DFT results

Q: What does PBEsol give for HfTa5W6 in Immm?
A: The density of states within about 0.4 eV of the Fermi level is 0.861 states/eV per atom, the shear modulus (Hill average) is 74.25 GPa, the Young's modulus (Hill average) is 202.5 GPa, the Poisson's ratio (Hill average) is 0.363, the longitudinal speed of sound in a polycrystal is 4.374 km/s and the transverse speed of sound in a polycrystal is 2.026 km/s.

Task: estimate the r²SCAN+rVV10 result for BaIrPdIn2 in P4/nmm.
Answer: density of states within about 0.4 eV of the Fermi level 0.523 states/eV per atom

Task: estimate the OFR2 result for WMoRu4Ir2 in Amm2.
Answer: density of states within about 0.4 eV of the Fermi level 0.713 states/eV per atom

Q: What does PBEsol give for Hf3ZrC2N2 in R3m?
A: The density of states within about 0.4 eV of the Fermi level is 0.230 states/eV per atom.

Task: estimate the r²SCAN result for BaLaTi2O5 in P4/mmm.
Answer: density of states within about 0.4 eV of the Fermi level 0.358 states/eV per atom

Q: What does vdW-DF3-opt2 give for Ca3Pd2Sn3 in P-1?
A: The density of states within about 0.4 eV of the Fermi level is 0.414 states/eV per atom.

Task: estimate the AM05 result for the V_Si⁰ defect (site 3 of 4) in Sn3Si4C3 in P1 (periodic cell with 30 atoms) (remark: doubtful: a label or description may not fit the structure that was computed).
Answer: density of states within about 0.4 eV of the Fermi level 0.211 states/eV per atom

Q: What does r²SCAN give for MgZr3Ru4 in C2/m?
A: The density of states within about 0.4 eV of the Fermi level is 0.482 states/eV per atom.

Q: What does HSEsol give for the O_i⁰ defect in TiIrP in Pnma (periodic cell with 24 atoms)?
A: The density of states within about 0.4 eV of the Fermi level is 0.195 states/eV per atom.

Q: What does PBEsol give for Sc4IrCoNi2 in R-3m?
A: The density of states within about 0.4 eV of the Fermi level is 0.616 states/eV per atom.

Task: estimate the LDA result for the Pt_Cu defect in TiCu2Ga in Fm-3m (1/16 substitution).
Answer: density of states within about 0.4 eV of the Fermi level 0.429 states/eV per atom

Task: estimate the PBEsol result for Ag5Al3 in I4mm.
Answer: density of states within about 0.4 eV of the Fermi level 0.256 states/eV per atom

Task: estimate the r²SCAN result for the In_Sn defect in RuSn2 in I4/mcm (1/16 substitution).
Answer: density of states within about 0.4 eV of the Fermi level 0.632 states/eV per atom

Experimentally, MnPt3 (Pm-3m) has an ordered moment of 3.6 μB (Cu3Au type, for Mn, 77 K, atomically ordered).
Task: estimate the r²SCAN result for L12 MnPt3 in Pm-3m.
Answer: density of states within about 0.4 eV of the Fermi level 0.682 states/eV per atom and largest spin moment on one atom 4.120 μB

Q: What does PBEsol give for YWO4 in C2/c?
A: The density of states within about 0.4 eV of the Fermi level is 0.459 states/eV per atom.

Q: What does BEEF-vdW give for the Zn_V defect in C15 TaV2 in Fd-3m (1/16 substitution)?
A: The density of states within about 0.4 eV of the Fermi level is 0.985 states/eV per atom.